Relaxed structures from a DFT study of Ga on As's site at the Ga core of the perfect 60° dislocation in GaAs (F-43m)

They can include metastable forms and reference structures, such as a clean host or a free molecule. Learned potentials proposed many of the starting structures, and made any amorphous part.

The defect in the dipole's cell (As287Ga289), relaxed in r2SCAN:
576
Lattice="18.9511 -19.7375 -0.8986 22.6495 19.7375 0.508 0 0 16.0337" pbc="T T T"
As 24.849 -0.366 -0.238
As 23.046 -3.667 -0.006
Ga 18.337 -2.875 -0.008
Ga 25.353 -2.79 -0.007
Ga 23.203 -6.132 0.131
As 16.103 -3.754 0.084
As 20.649 -16.854 0.214
Ga 23.029 -16.016 0.208
As 23.196 -13.545 0.237
Ga 25.559 -12.747 0.248
As 25.619 -10.248 0.227
Ga 20.939 -9.433 0.219
As 20.894 -6.969 0.156
As 27.982 -6.868 0.196
Ga 16.27 -6.195 0.223
As 30.413 -3.407 0.216
Ga 16.125 -16.032 0.274
As 16.279 -13.578 0.33
Ga 18.585 -12.732 0.267
As 18.633 -10.275 0.265
Ga 27.963 -9.406 0.259
Ga 30.334 -5.973 0.273
Ga 14.069 -9.486 0.39
As 14.015 -7.063 0.392
Ga 11.648 -3.025 0.415
As 11.139 -0.65 0.386
As 11.785 -10.298 0.516
Ga 32.93 -2.762 0.519
Ga 9.478 -6.38 0.622
As 7.167 -7.062 0.727
As 9.475 -3.996 0.745
As 40.435 -0.431 0.669
Ga 35.974 0.437 0.72
As 33.596 -0.36 0.805
As 36.463 2.866 0.849
Ga 5.177 -2.859 0.879
Ga 32.112 3.96 1.035
Ga 34.438 7.034 0.97
As 5.713 -0.441 1.077
Ga 8.137 0.33 1.069
Ga 1.206 0.445 1.052
As 8.82 2.747 1.139
As 32.125 6.348 1.068
As 29.879 3.101 1.165
As 11.313 6.011 1.246
Ga 27.564 7.05 1.235
Ga 29.816 10.265 1.166
Ga 11.353 3.455 1.262
Ga 13.65 6.928 1.322
As 13.661 9.45 1.272
As 27.527 9.475 1.256
Ga 16.007 10.272 1.348
Ga 25.338 13.586 1.344
Ga 25.413 3.784 1.439
As 18.4 6.155 1.404
As 25.297 6.218 1.366
Ga 20.705 6.987 1.403
As 20.669 9.448 1.377
Ga 22.973 10.286 1.354
As 23.032 12.742 1.384
As 16.075 12.759 1.356
Ga 18.434 13.558 1.4
As 25.511 16.039 1.424
As 14.441 -0.545 1.54
As 16.244 2.837 1.456
As 23.188 2.882 1.507
Ga 18.545 3.69 1.485
As 18.636 16.022 1.463
Ga 21.008 16.868 1.471
As 21.36 -0.426 1.736
Ga 16.668 0.388 1.659
Ga 23.613 0.449 1.713
As 28.267 -0.342 1.797
As 19.531 -3.706 2.015
As 26.619 -3.63 2.042
Ga 21.808 -2.862 1.971
Ga 14.933 -2.93 2.07
Ga 28.966 -2.737 2.122
Ga 30.275 0.895 2.076
Ga 19.54 -16.017 2.227
Ga 22.043 -12.723 2.241
As 22.1 -10.256 2.226
Ga 24.429 -9.434 2.221
As 17.431 -7.008 2.225
As 24.4 -6.956 2.153
Ga 19.709 -6.16 2.153
Ga 26.726 -6.107 2.178
As 17.204 -16.878 2.266
As 19.713 -13.557 2.264
As 29.121 -10.299 2.285
Ga 17.49 -9.455 2.276
As 31.493 -6.881 2.31
Ga 15.183 -12.729 2.35
As 15.205 -10.295 2.377
Ga 12.874 -6.269 2.414
As 12.753 -3.856 2.4
Ga 10.641 -9.527 2.544
Ga 33.872 -6.131 2.463
As 34.05 -3.652 2.529
As 10.617 -7.129 2.601
Ga 36.478 -2.868 2.582
As 37.009 -0.439 2.715
Ga 39.378 0.423 2.693
Ga 6.081 -6.215 2.756
Ga 8.466 -3.101 2.792
Ga 32.582 0.719 2.792
As 6.164 -3.783 2.857
Ga 35.461 3.786 2.873
As 33.171 3.078 2.994
As 35.541 6.208 2.951
As 9.048 -0.731 3.096
As 2.277 -0.414 3.051
Ga 4.655 0.438 3.079
As 5.205 2.869 3.109
Ga 7.652 3.627 3.137
Ga 30.992 7.109 3.097
Ga 28.746 3.902 3.183
As 7.76 6.123 3.159
As 28.713 6.308 3.235
Ga 10.138 6.903 3.228
As 30.966 9.51 3.152
As 12.66 2.708 3.304
Ga 12.494 10.325 3.256
Ga 26.399 10.296 3.278
As 26.433 12.734 3.329
Ga 13.139 0.235 3.42
As 26.58 2.922 3.427
Ga 14.979 3.638 3.417
As 14.874 6.125 3.35
As 21.873 6.171 3.414
Ga 17.202 6.968 3.394
Ga 24.149 7.027 3.372
As 17.182 9.445 3.361
As 24.109 9.47 3.354
Ga 19.51 10.267 3.381
As 19.579 12.732 3.401
Ga 21.908 13.569 3.398
Ga 24.443 16.889 3.445
As 19.75 2.864 3.516
Ga 22.02 3.716 3.494
As 22.107 16.026 3.465
As 17.891 -0.443 3.709
Ga 20.149 0.418 3.699
Ga 27.038 0.506 3.732
As 24.814 -0.419 3.761
As 23.021 -3.696 4.009
Ga 18.34 -2.875 3.998
Ga 25.327 -2.853 4.003
Ga 23.187 -6.159 4.142
As 16.105 -3.753 4.09
As 20.647 -16.856 4.224
Ga 23.027 -16.02 4.218
As 23.191 -13.552 4.245
As 25.61 -10.263 4.235
Ga 20.932 -9.445 4.229
As 20.881 -6.984 4.167
As 27.964 -6.906 4.206
Ga 16.273 -6.194 4.23
As 30.349 -3.43 4.193
Ga 16.124 -16.034 4.284
As 16.278 -13.581 4.34
Ga 25.555 -12.756 4.259
Ga 18.582 -12.737 4.277
As 18.628 -10.281 4.276
Ga 27.956 -9.426 4.274
Ga 30.309 -5.984 4.278
Ga 14.072 -9.483 4.397
As 14.018 -7.061 4.399
Ga 11.648 -3.022 4.425
As 11.138 -0.647 4.393
As 11.788 -10.294 4.524
Ga 32.888 -2.74 4.508
Ga 9.479 -6.375 4.633
As 7.167 -7.056 4.739
As 40.446 -0.436 4.686
Ga 35.921 0.443 4.713
As 9.475 -3.992 4.756
As 33.508 -0.32 4.76
Ga 5.178 -2.862 4.888
As 36.462 2.866 4.856
Ga 32.133 3.962 5.028
Ga 34.443 7.038 4.976
As 5.712 -0.442 5.086
Ga 8.137 0.328 5.078
Ga 1.212 0.444 5.065
As 8.819 2.746 5.147
As 32.13 6.351 5.076
As 29.896 3.107 5.166
Ga 29.816 10.274 5.179
Ga 11.351 3.455 5.27
As 11.311 6.01 5.254
Ga 13.648 6.925 5.331
Ga 27.555 7.074 5.256
As 13.66 9.447 5.281
As 27.523 9.492 5.272
Ga 25.432 3.75 5.422
As 18.397 6.156 5.412
As 25.304 6.195 5.364
Ga 20.701 6.99 5.41
As 20.669 9.45 5.386
Ga 16.007 10.267 5.358
Ga 22.972 10.293 5.365
As 23.033 12.746 5.393
As 16.078 12.752 5.369
Ga 18.436 13.554 5.411
Ga 25.342 13.581 5.354
As 25.513 16.035 5.433
As 14.435 -0.547 5.546
As 16.238 2.836 5.463
As 23.196 2.868 5.505
Ga 18.538 3.69 5.492
As 18.641 16.017 5.478
Ga 21.012 16.865 5.482
As 21.349 -0.435 5.742
Ga 16.661 0.386 5.663
Ga 23.605 0.427 5.718
As 28.269 -0.354 5.77
As 19.52 -3.713 6.026
Ga 21.794 -2.873 5.982
As 26.605 -3.646 6.057
Ga 14.934 -2.931 6.078
Ga 28.951 -2.763 6.119
Ga 30.262 0.902 6.09
Ga 19.536 -16.02 6.237
As 22.095 -10.263 6.236
Ga 24.425 -9.444 6.23
As 17.425 -7.013 6.236
As 24.392 -6.967 6.164
Ga 19.702 -6.167 6.164
Ga 26.719 -6.124 6.185
As 17.198 -16.881 6.277
As 19.71 -13.561 6.275
Ga 22.04 -12.729 6.251
As 29.119 -10.309 6.298
Ga 17.486 -9.459 6.286
As 31.484 -6.884 6.311
Ga 15.18 -12.732 6.359
As 15.201 -10.298 6.387
Ga 12.875 -6.271 6.422
As 12.753 -3.858 6.407
Ga 33.863 -6.126 6.462
As 34.029 -3.643 6.514
Ga 10.641 -9.529 6.552
As 10.618 -7.13 6.61
Ga 36.464 -2.864 6.583
As 36.98 -0.434 6.704
Ga 39.36 0.422 6.693
Ga 6.08 -6.217 6.77
Ga 8.465 -3.101 6.803
Ga 32.567 0.721 6.806
As 6.164 -3.784 6.869
Ga 35.458 3.783 6.881
As 33.167 3.077 7
As 35.538 6.205 6.959
As 9.049 -0.731 7.106
As 2.28 -0.415 7.064
Ga 4.656 0.436 7.09
As 5.205 2.866 7.119
Ga 7.652 3.624 7.147
Ga 30.994 7.105 7.106
Ga 28.749 3.9 7.188
As 7.759 6.118 7.169
As 28.713 6.306 7.242
Ga 10.138 6.898 7.239
As 30.967 9.507 7.161
As 12.658 2.706 7.314
Ga 12.49 10.323 7.263
Ga 26.399 10.291 7.3
As 26.433 12.73 7.345
Ga 13.141 0.233 7.431
As 26.58 2.921 7.428
Ga 14.978 3.635 7.426
As 14.873 6.122 7.359
As 21.872 6.167 7.416
Ga 17.201 6.965 7.404
Ga 24.15 7.018 7.367
As 17.182 9.441 7.37
As 24.11 9.464 7.358
Ga 19.51 10.265 7.391
As 19.582 12.729 7.411
Ga 21.909 13.568 7.409
As 19.747 2.863 7.517
Ga 22.018 3.712 7.487
As 22.111 16.025 7.475
Ga 24.446 16.888 7.453
As 17.877 -0.448 7.713
Ga 20.129 0.415 7.697
Ga 27.027 0.502 7.7
As 24.804 -0.423 7.76
As 23.013 -3.7 8.019
Ga 18.335 -2.879 8.009
Ga 25.317 -2.856 8.013
As 16.1 -3.758 8.101
As 20.645 -16.857 8.233
Ga 23.026 -16.021 8.227
As 25.61 -10.265 8.244
Ga 20.928 -9.448 8.239
As 20.877 -6.988 8.177
As 27.962 -6.908 8.215
Ga 16.27 -6.198 8.241
Ga 23.183 -6.163 8.152
As 30.346 -3.431 8.192
Ga 16.116 -16.037 8.295
As 23.19 -13.553 8.254
Ga 25.554 -12.757 8.268
Ga 18.577 -12.74 8.287
As 18.624 -10.285 8.286
Ga 27.955 -9.427 8.283
Ga 30.307 -5.986 8.282
As 16.271 -13.584 8.351
Ga 14.068 -9.488 8.407
As 14.014 -7.066 8.409
Ga 11.647 -3.026 8.434
As 11.139 -0.651 8.403
As 11.784 -10.3 8.534
Ga 32.891 -2.747 8.509
Ga 9.477 -6.381 8.643
As 40.429 -0.432 8.691
Ga 35.918 0.438 8.718
As 7.166 -7.067 8.75
As 9.474 -3.997 8.765
As 33.513 -0.333 8.758
Ga 5.178 -2.86 8.898
As 36.451 2.862 8.868
Ga 32.123 3.953 9.035
Ga 34.437 7.032 8.984
As 5.715 -0.441 9.096
Ga 8.138 0.33 9.089
Ga 1.202 0.443 9.072
As 32.126 6.343 9.088
As 8.82 2.747 9.157
As 29.887 3.102 9.176
Ga 29.816 10.26 9.192
Ga 11.351 3.454 9.281
As 11.311 6.01 9.266
Ga 13.649 6.924 9.339
Ga 27.564 7.037 9.279
As 13.661 9.444 9.286
As 27.528 9.466 9.289
Ga 25.417 3.764 9.418
As 18.399 6.152 9.421
As 25.297 6.201 9.366
Ga 20.704 6.984 9.418
As 20.669 9.445 9.394
Ga 16.006 10.27 9.364
Ga 22.973 10.284 9.371
As 23.034 12.74 9.402
As 16.076 12.757 9.368
Ga 18.435 13.557 9.415
Ga 25.339 13.584 9.363
As 25.512 16.037 9.443
As 16.241 2.833 9.473
As 23.183 2.875 9.501
Ga 18.542 3.686 9.501
As 18.639 16.021 9.476
Ga 21.009 16.867 9.487
As 14.438 -0.549 9.559
As 21.32 -0.439 9.735
As 28.234 -0.35 9.735
Ga 16.666 0.384 9.677
Ga 23.561 0.436 9.695
As 19.52 -3.716 10.037
Ga 21.793 -2.871 9.993
As 26.602 -3.638 10.066
Ga 14.931 -2.935 10.088
Ga 28.944 -2.746 10.103
Ga 30.239 0.88 10.062
Ga 19.536 -16.019 10.245
As 22.097 -10.26 10.245
Ga 24.426 -9.438 10.237
As 17.423 -7.017 10.246
As 24.394 -6.963 10.173
Ga 19.702 -6.169 10.175
Ga 26.719 -6.113 10.19
As 17.197 -16.881 10.285
As 19.711 -13.561 10.284
Ga 22.041 -12.726 10.259
As 29.121 -10.299 10.309
Ga 17.482 -9.463 10.297
As 31.496 -6.889 10.309
Ga 15.172 -12.739 10.371
As 15.196 -10.305 10.397
Ga 12.87 -6.278 10.432
As 12.75 -3.864 10.417
Ga 33.872 -6.125 10.467
As 34.048 -3.642 10.513
Ga 10.634 -9.542 10.563
As 10.614 -7.142 10.62
Ga 36.473 -2.865 10.586
As 36.967 -0.432 10.718
Ga 39.353 0.423 10.705
Ga 6.079 -6.216 10.776
Ga 8.465 -3.101 10.811
Ga 32.539 0.699 10.786
As 6.164 -3.783 10.876
Ga 35.441 3.774 10.894
As 33.149 3.046 11.004
As 35.527 6.194 10.969
As 9.05 -0.732 11.114
As 2.278 -0.414 11.068
Ga 4.655 0.438 11.097
As 5.206 2.869 11.128
Ga 30.986 7.078 11.122
Ga 7.653 3.627 11.157
Ga 28.762 3.82 11.243
As 7.76 6.123 11.179
Ga 10.138 6.903 11.25
As 30.962 9.484 11.175
As 12.661 2.705 11.322
As 28.718 6.248 11.273
Ga 12.496 10.321 11.268
Ga 26.396 10.295 11.301
As 26.431 12.733 11.35
Ga 13.141 0.232 11.441
As 26.55 2.928 11.413
Ga 14.981 3.636 11.435
As 14.875 6.123 11.367
As 21.873 6.164 11.426
Ga 17.203 6.966 11.412
Ga 24.151 7.012 11.38
As 17.182 9.443 11.377
As 24.11 9.46 11.368
Ga 19.51 10.265 11.398
As 19.58 12.73 11.417
Ga 21.908 13.567 11.414
As 19.752 2.86 11.529
Ga 22.024 3.708 11.5
As 22.107 16.025 11.481
Ga 24.442 16.889 11.461
As 17.889 -0.448 11.73
As 24.74 -0.401 11.718
Ga 20.148 0.413 11.717
Ga 26.961 0.513 11.658
As 23.026 -3.686 12.031
Ga 18.332 -2.882 12.019
Ga 25.321 -2.802 12.01
As 16.097 -3.764 12.11
As 20.649 -16.854 12.24
Ga 23.028 -16.017 12.236
Ga 20.935 -9.439 12.248
As 20.887 -6.979 12.187
As 27.978 -6.876 12.219
Ga 16.261 -6.208 12.249
Ga 23.193 -6.143 12.162
As 30.409 -3.447 12.153
Ga 16.118 -16.037 12.303
As 23.195 -13.546 12.263
Ga 18.581 -12.737 12.296
Ga 25.557 -12.749 12.278
As 18.63 -10.281 12.295
As 25.616 -10.25 12.253
Ga 27.958 -9.411 12.296
Ga 30.332 -5.991 12.281
As 16.275 -13.583 12.359
Ga 14.048 -9.513 12.415
As 14.004 -7.084 12.417
Ga 11.647 -3.026 12.442
As 11.139 -0.651 12.413
As 11.759 -10.345 12.542
Ga 32.908 -2.756 12.506
Ga 9.477 -6.38 12.65
As 40.438 -0.434 12.693
Ga 35.898 0.443 12.733
As 7.165 -7.062 12.755
As 9.474 -3.996 12.772
As 33.469 -0.324 12.771
Ga 5.176 -2.86 12.905
As 36.45 2.863 12.877
Ga 32.029 3.807 13.042
Ga 34.394 6.972 12.995
As 5.713 -0.441 13.103
Ga 8.138 0.329 13.095
Ga 1.207 0.445 13.078
As 32.072 6.232 13.098
As 8.821 2.746 13.165
As 29.805 2.769 13.225
Ga 29.814 10.266 13.195
Ga 11.353 3.455 13.288
As 11.314 6.01 13.273
Ga 13.651 6.927 13.348
Ga 27.559 7.057 13.274
As 13.661 9.449 13.297
As 27.523 9.48 13.288
Ga 25.43 3.749 13.437
As 18.4 6.153 13.429
As 25.302 6.193 13.378
Ga 20.705 6.986 13.426
As 20.669 9.447 13.402
Ga 16.007 10.271 13.372
Ga 22.973 10.285 13.379
As 23.032 12.741 13.409
As 16.077 12.758 13.378
Ga 18.436 13.557 13.424
Ga 25.338 13.585 13.37
As 25.51 16.038 13.45
As 16.244 2.835 13.482
As 23.193 2.871 13.52
Ga 18.546 3.687 13.51
As 18.637 16.021 13.486
Ga 21.009 16.866 13.495
As 14.44 -0.548 13.567
Ga 28.073 -0.271 13.669
Ga 16.667 0.385 13.686
Ga 23.619 0.436 13.736
As 21.359 -0.426 13.765
As 19.524 -3.709 14.045
Ga 21.798 -2.862 14.001
As 26.72 -3.417 14.057
Ga 14.932 -2.934 14.096
Ga 29.246 -2.586 14.122
Ga 24.458 -9.395 14.247
As 24.446 -6.889 14.179
Ga 19.703 -6.163 14.18
Ga 26.793 -6.007 14.196
As 17.205 -16.878 14.291
Ga 19.544 -16.012 14.252
As 19.722 -13.549 14.291
Ga 22.055 -12.707 14.267
As 29.125 -10.299 14.314
As 22.121 -10.231 14.253
Ga 17.482 -9.46 14.302
As 17.425 -7.013 14.253
As 31.494 -6.877 14.328
Ga 15.172 -12.738 14.375
As 15.197 -10.303 14.404
Ga 12.871 -6.277 14.438
As 12.752 -3.863 14.424
Ga 33.874 -6.121 14.479
As 34.04 -3.639 14.53
Ga 30.26 0.522 14.451
Ga 10.634 -9.541 14.566
As 10.615 -7.14 14.624
Ga 36.471 -2.864 14.597
As 36.984 -0.433 14.714
Ga 39.365 0.424 14.704
Ga 6.079 -6.215 14.783
Ga 8.465 -3.1 14.819
As 6.163 -3.782 14.883
Ga 32.671 0.681 14.899
Ga 35.441 3.771 14.902
As 33.141 3.059 15.032
As 35.528 6.193 14.979
As 9.049 -0.731 15.122
As 2.278 -0.413 15.076
Ga 4.655 0.438 15.105
As 5.207 2.869 15.135
Ga 30.983 7.083 15.114
Ga 7.654 3.627 15.163
Ga 28.746 3.836 15.179
As 7.762 6.123 15.186
As 28.716 6.258 15.244
As 30.963 9.489 15.172
As 12.662 2.706 15.33
Ga 10.14 6.903 15.255
Ga 12.497 10.329 15.28
Ga 26.396 10.297 15.308
Ga 13.141 0.233 15.448
Ga 14.981 3.637 15.443
As 14.875 6.125 15.376
As 21.874 6.167 15.436
Ga 17.203 6.967 15.42
Ga 24.152 7.014 15.388
As 17.182 9.444 15.386
As 24.11 9.461 15.375
Ga 19.51 10.266 15.406
As 19.579 12.731 15.426
As 26.43 12.735 15.357
Ga 21.907 13.568 15.423
As 19.755 2.864 15.54
As 26.543 2.965 15.483
Ga 22.028 3.713 15.512
As 22.107 16.026 15.49
Ga 24.441 16.89 15.469
As 17.892 -0.443 15.737
Ga 20.151 0.418 15.727
Ga 27.103 0.577 15.738
